formula; symmetry; theory; energy of formation [eV/atom]
LuCuS2; No. 156; HSEsol; -1.58